First-principles data

Co$_3$PtNi$_8$ intermetallic (C2/m) was studied in PBEsol, where its average nearest-neighbor distance at the 12-coordinate Co site equals 2.487 Å.

Ag4PdCoSn2 (Pm) was studied in PBEsol, where its average nearest-neighbor distance at the 12-coordinate Co site equals 2.851 Å.

CoCu2 (C2/m) was studied in PBE, where its average nearest-neighbor distance at the 12-coordinate Co site equals 2.541 Å.

Within PBEsol, RhCoAl2 (C2/m) (remark: not the ground state) is found to have an average nearest-neighbor distance at the 12-coordinate Co site of 2.629 Å.